Calculations on the reaction TiNBr3* + H* → TiNBr2* + HBr* on N/Ti-terminated TiN(100) with RPBE//rev-vdW-DF2 (remark: freeing the products takes more than this barrier; only an estimate, as no saddle converged; a reactant or product has no intact minimum) yield an activation barrier with respect to the separately adsorbed reactants of 1.28 eV.
Calculations on the CHCHCHCHC(CH)O + O → CHCHCHCHC(C)O + OH reaction with all species adsorbed on Ir(211) with rev-vdW-DF2 (remark: this method missed its lab check) yield an activation barrier with respect to the separately adsorbed reactants of 1.58 eV.
Calculations on the reaction Rh(EtCp)(cod)* + O* → Rh(cyclo[C(CHCH3)CHCHCHCH])(cod)* + OH* on Rh(111) (cod: 1,5-cyclooctadiene) with r²SCAN+rVV10//rev-vdW-DF2 (remark: the same calculation in rev-vdW-DF2 missed its lab check; the barrier may be too low, as DFT didn't follow the whole path; the slab's lower magnetic state isn't used) yield an activation barrier with respect to the separately adsorbed reactants of 0.99 eV.
Calculations on the reaction Ru(Me-amd)2(CO)2* + O* → Ru(CH3NC(CH3)NCH2)(Me-amd)(CO)2* + OH* on Ru(0001) (Me-amd: N,N'-dimethylacetamidinate) with r²SCAN+rVV10//rev-vdW-DF2 (remark: the same calculation in rev-vdW-DF2 missed its lab check) yield an activation barrier with respect to the separately adsorbed reactants of 1.69 eV.